Calculated properties

Compound & Symmetry & Method & Result \\
\hline
triclinic SrBi$_{6}$O$_{4}$(PO$_{4}$)$_{4}$ & P-1, #2 & DFT (r2SCAN) & average partial charge on strontium by Bader partitioning 1.68 e; average partial charge on bismuth by Bader partitioning 2.06 e; average partial charge on phosphorus by Bader partitioning 3.86 e; average partial charge on oxygen by Bader partitioning -1.47 e \\
monoclinic KCrHfS$_{4}$ & Pm, #6 & DFT (r2SCAN) & average partial charge on potassium by Bader partitioning 0.84 e; average partial charge on chromium by Bader partitioning 1.42 e; average partial charge on hafnium by Bader partitioning 2.27 e; average partial charge on sulfur by Bader partitioning -1.13 e \\
C14H20Br3IN2 & C2/c & r²SCAN+rVV10 & average partial charge on carbon by Bader partitioning 0.13 e; average partial charge on hydrogen by Bader partitioning 0.12 e; average partial charge on nitrogen by Bader partitioning -1.36 e; average partial charge on iodine by Bader partitioning 0.15 e; average partial charge on bromine by Bader partitioning -0.56 e \\
rhombohedral TlSnCl$_{3}$ & R-3, #148 & r²SCAN+rVV10 & average partial charge on thallium by Bader partitioning 0.75 e; average partial charge on tin by Bader partitioning 1.30 e; average partial charge on chlorine by Bader partitioning -0.68 e \\
monoclinic Ca$_{6}$Bi$_{3}$As & P2$_{1}$/c, #14 & r²SCAN+rVV10 & average partial charge on calcium by Bader partitioning 1.40 e; average partial charge on bismuth by Bader partitioning -2.08 e; average partial charge on arsenic by Bader partitioning -2.16 e \\
orthorhombic CsEuMgSe$_{3}$ & Cmcm, #63 & r²SCAN+rVV10 & average partial charge on cesium by Bader partitioning 0.81 e; average partial charge on europium by Bader partitioning 1.67 e; average partial charge on magnesium by Bader partitioning 1.63 e; average partial charge on selenium by Bader partitioning -1.37 e \\
tetragonal Y$_{4}$Ga$_{2}$N & I4/mmm, #139 & DFT (r2SCAN) & average partial charge on yttrium by Bader partitioning 1.60 e; average partial charge on gallium by Bader partitioning -2.20 e; average partial charge on nitrogen by Bader partitioning -2.01 e \\
monoclinic Y$_{3}$In$_{5}$S$_{12}$ & P2$_{1}$/m, #11 & DFT (r2SCAN) & average partial charge on yttrium by Bader partitioning 2.03 e; average partial charge on indium by Bader partitioning 1.44 e; average partial charge on sulfur by Bader partitioning -1.11 e \\